Simulation summary

Crystal & Space group & Case & Theory & Remark & Result & lab value \\
\hline
Cu & Fm-3m & +2% [110] uniaxial strain & EAM (force field) & - & energy relative to the unstrained cell 1.777 meV/atom; uniaxial stress, positive in tension 2.338 GPa & - \\
ZnTl2SnP4 & I-42m & - & MACE-MPA-0 (machine-learned potential) & without LO-TO splitting & highest zone-center phonon 297 cm-1 & - \\
C1 Hf3 N4 Ti2 & P-6m2 & - & DFT (LDA) & - & theoretical band gap 0.0 eV & - \\
Co3 Ta2 V1 & R-3m & - & r²SCAN+rVV10 & doubtful: it includes the strain energy of another functional's geometry & formation energy -0.2 eV/atom & - \\
F1 La1 Te1 & P-6m2 & - & DFT-PBEsol & - & electron effective mass 0.20 m_e & - \\
Ag1 In1 Se2 & R-3m & +1.5% [1-100] uniaxial strain & DFT-PBEsol & - & theoretical band gap 0.0 eV & unstrained Ag1 In1 Se2 (I-42d): band gap = 1.23 eV (approximate value) \\
Co1 Ru1 Sc4 & I422 & - & PET-OMat-S (machine-learned potential) & - & lowest optical phonon at the zone centre (negative if imaginary) 67.64 cm⁻¹ & - \\
Hg1 Mg2 Se1 Te3 Zn1 & Cm & - & SOGGA & - & formation energy -0.5 eV/atom & - \\
C1 Hf2 N4 & P-3m1 & +2% [0001] uniaxial strain & DFT-PBEsol & - & energy relative to the unstrained cell 3.952 meV/atom; uniaxial stress, positive in tension 5.382 GPa & - \\
Bi2 Ni1 & C2/m & - & DFT-HSE06 & without LO-TO splitting & highest zone-center phonon 207 cm-1 & - \\
Ag1 Al1 Cs2 F6 & Fm-3m & lattice fixed to that of AgTl2AlF6 & HLE16 & - & theoretical band gap 6.9 eV & - \\
MgZn2Ge3As6 & C2 & on the lattice of Zn2CdGe3As6 & DFT-r2SCAN & - & mean distance to the nearest neighbour 2.458 Å; mean distance from the Mg site to its 4 nearest neighbours 2.552 Å & - \\